Simulation summary

carbon diselenide [#64], at 3 GPa | GAM (remark: doubtful: it includes the strain energy of another functional's geometry) | enthalpy relative to the P42/mnm phase -26.55 meV/atom
CS2 [Pbcn], at 1.5 GPa | SCAN (remark: doubtful: it includes the strain energy of another functional's geometry) | enthalpy relative to the P42/mnm phase -9.67 meV/atom